First-principles data

With rVV10, we obtain for 1T-SnSe2 in P-3m1 (+4.5% uniaxial strain along [11-20], other dimensions held) a lowest optical phonon frequency at Γ (imaginary shown as negative) of 106.1 cm-1. Calculations on L11 PtCu in R-3m (+4.5% biaxial strain in the (11-20) plane) with HSE06 yield a lowest optical phonon frequency at Γ (imaginary shown as negative) of 79.87 cm-1.